Simulation summary

| crystal | symmetry | functional | mean atomic volume [Å³/atom] |
|---|---|---|---|
| Al$_3$CuTi$_2$W$_{10}$ | Fmm2, orthorhombic | CHGNet 0.3.0 (machine-learned potential) | 15.7 |